Simulation summary

Q: What does PBE give for PtNiGe₂ (space group Pmc2₁)?
A: The lattice parameter a is 3.605 Å, the b-axis lattice constant is 6.066 Å, the unit-cell parameter c is 5.579 Å, the mass per unit volume is 10.86 g cm⁻³, the mean distance to the closest neighbouring atom is 2.423 Å and the minimum distance between any two atoms is 2.409 Å.

Q: What does r2SCAN give for S substituting for P in CdP2 (space group I4122) (1 in 16)?
A: The lattice parameter a is 7.734 Å, the unit-cell parameter c is 4.568 Å, the average distance from the dopant site to its 2 nearest neighbors is 2.180 Å and the change in average atomic volume is 1.368 %.

Task: estimate the r2SCAN result for CuPt-ordered In₀.₅Ga₀.₅Sb.
Answer: lattice parameter a 4.488 Å, unit-cell parameter c 22.05 Å, mass per unit volume 5.545 g cm⁻³, mean distance to the closest neighbouring atom 2.705 Å and minimum distance between any two atoms 2.656 Å

Task: estimate the PBEsol result for an isolated sheet of Sc₂SeTe₂.
Answer: lattice parameter a 3.997 Å and geometric thickness (center to center of the outermost atoms) 6.643 Å